Simulation summary

[r2SCAN+rVV10//rev-vdW-DF2] bond scission of adsorbed CH2CHCH that gives CH2CHC* and H* on ruthenium (0001) (remark: not checked against measurements): reaction energy (each species adsorbed separately) = -0.40 eV
[rev-vdW-DF2//r2SCAN+rVV10] bare Mo(110) slab, reaction MoOCl4 → MoOCl3* + Cl*, 1.12 nm² cell (remark: not checked against measurements): reaction energy (from the separated reactants to the adsorbed products) = -6.48 eV
[rev-vdW-DF2//r2SCAN+rVV10] α-cristobalite SiO2(101) slab with 4.9 single Si–OH groups per square nanometer of surface, reaction O-WF5* + H → O-WF4* + HF (ligand's removal by a hydrogen atom; following O-H* + WF6 → O-WF5* + HF; the grafted W is bonded to one O of the surface), 1.63 nm² cell (remark: not checked against measurements): reaction energy (from the separated reactants to the separated products) = -0.90 eV, reaction energy (from the separated reactants to the separated products, at the best site found) = -1.03 eV, reaction energy (from the separated reactants to the adsorbed products, before desorption) = -0.98 eV, desorption energy of the gaseous product = 0.08 eV
[RPBE//rev-vdW-DF2] the reaction chd* → cyclo[CH2CHCHCHCHCH]* + H* on W(110), chd: 1,3-cyclohexadiene (remark: not checked against measurements): reaction energy (each species adsorbed separately) = -0.51 eV
[rev-vdW-DF2] bond scission of adsorbed CF2O that gives CFO* and F* on copper (111) (remark: not checked against measurements): reaction energy (each species adsorbed separately) = -0.35 eV
[r2SCAN+rVV10//rev-vdW-DF2] the reaction Rh(Cp)* + H* → Rh* + CpH* on Rh(211) (remark: this method puts whole depositions too far uphill; the slab's lower magnetic state isn't used): reaction energy (each species adsorbed separately) = 0.52 eV
[RPBE//rev-vdW-DF2] C2H2* ⟶ CHC* + H* dissociation on the mixed Ru/Si-terminated (110) facet of RuSi (CsCl type) (remark: not checked against measurements): reaction energy (each species adsorbed separately) = 0.46 eV